DFT results

r²SCAN+rVV10 gives an unsupported w-AlN(0001) film (P6_3mc, 7 cation layers) (2×2 lateral cell, 3 adsorbed OH⁻ on the positive polar face and 3 H⁺ on the negative one, 1 La on Al sites per 33 Å² in the central layers of the film) (remark: not checked against measurements) a mean Δ bond vector, doped vs undoped, cation layer 7 from the positive end of the polarization of 0.01 Å.